Calculated properties

## cubic Rh₇Au (Fm-3m, #225)
DFT (PBEsol) results
ΔE_f: 0.11 eV per atom

## layered perovskite K₂SrTa₂O₇
SevenNet-0 (machine-learned potential) results
ΔE_f: -2.79 eV per atom

## orthorhombic InGa₄P₂As₃ (Imm2, #44)
DFT (PBEsol) results
ΔE_f: -0.30 eV per atom

## orthorhombic HfIrAu (Cmcm, #63)
DFT (PBEsol) results
ΔE_f: -0.60 eV per atom

## rhombohedral Ga₃N₂As (R3, #146)
DFT (PBEsol) results
ΔE_f: -0.21 eV per atom

## cubic CoNi (Pm-3m, #221)
RPA@PBEsol results
remark: doubtful: it includes the strain energy of another functional's geometry
ΔE_f: 0.12 eV per atom

## tetragonal LaMn₂Sn₂ (I4/mmm, #139)
DFT (r2SCAN) results
remark: not the ground state
ΔE_f: -0.48 eV per atom

## orthorhombic C₂H₆IP (Pbca, #61)
rVV10 results
ΔE_f: -0.25 eV per atom

## orthorhombic WMo₃VC₅ (Amm2, #38)
LAK results
remark: doubtful: it includes the strain energy of another functional's geometry
ΔE_f: -0.11 eV per atom

## tetragonal KVF₂Cl₂ (P4/mmm, #123)
DFT (PBEsol) results
ΔE_f: -2.24 eV per atom

## monoclinic Na₂LiBi₃ZrS₈ (C2/m, #12)
PET-OMat-S (machine-learned potential) results
ΔE_f: -0.91 eV per atom

## orthorhombic AgSbO (Pnma, #62)
LAK results
remark: doubtful: it includes the strain energy of another functional's geometry
ΔE_f: -0.46 eV per atom

## tetragonal W₅Mn₃ (I4/mmm, #139)
DFT (PBEsol) results
remark: doubtful
ΔE_f: 0.12 eV per atom

## triclinic K₄Ca₄AsP₃ (P-1, #2)
DFT (r2SCAN) results
ΔE_f: -0.98 eV per atom

## tetragonal Zr₄MoIr₃ (I4/mmm, #139)
hybrid DFT (HSE06) results
remark: doubtful: it includes the strain energy of another functional's geometry
ΔE_f: -0.84 eV per atom

## cubic CaCr₇O₁₂ (Im-3, #204)
DFT (PBEsol) results
ΔE_f: -2.03 eV per atom

## monoclinic ordered In₂S₀.₅Te₂.₅ (C2/m, #12)
MACE-MPA-0 (machine-learned potential) results
ΔE_f: -0.27 eV per atom

## monoclinic CdTiP₂O₈ (C2/m, #12)
DFT (r2SCAN) results
ΔE_f: -2.56 eV per atom

## rhombohedral ZnMoF₆ (R-3, #148)
DFT (PBEsol) results
ΔE_f: -2.35 eV per atom

## orthorhombic CoNiCu₃ (Fmm2, #42), Fmm2 configuration
PET-OMat-S (machine-learned potential) results
ΔE_f: 0.04 eV per atom

## WZnAl2 (I-4m2)
RPA@r2SCAN results
ΔE_f: -0.10 eV per atom

## trigonal TiCrAlC (P-3m1, #164)
PET-OMat-S (machine-learned potential) results
ΔE_f: -0.46 eV per atom

## Ta3W2Mo3 (Pmmm)
DFT (r2SCAN) results
ΔE_f: -0.13 eV per atom

## monoclinic SrCu₂F₆ (C2/m, #12)
DFT (PBEsol) results
ΔE_f: -2.23 eV per atom

## Ta2Co2AlBi (I-42d)
SevenNet-0 (machine-learned potential) results
ΔE_f: -0.11 eV per atom

## monoclinic Ca₃MgSi₆ (Pm, #6)
optB88-vdW results
remark: doubtful: it includes the strain energy of another functional's geometry
ΔE_f: -0.14 eV per atom

## monoclinic Ni₄Cu₃In₃ (P2/m, #10)
MS1 results
remark: doubtful: the cell isn't fully relaxed
ΔE_f: 0.07 eV per atom

## PuPt (Cmcm)
DFT (PBEsol) results
ΔE_f: -0.87 eV per atom

## RhCu5 (P4/mmm)
PET-OMat-S (machine-learned potential) results
ΔE_f: 0.04 eV per atom

## tetragonal Zr₄Pd₄Cu₄Ga₂AlIn (I-42m, #121)
SOGGA11 results
ΔE_f: -0.56 eV per atom

## K2ZrF6 (P-62m)
DFT (r2SCAN) results
ΔE_f: -3.66 eV per atom

## orthorhombic La₂NiAs (Pnma, #62)
BEEF-vdW results
ΔE_f: -0.92 eV per atom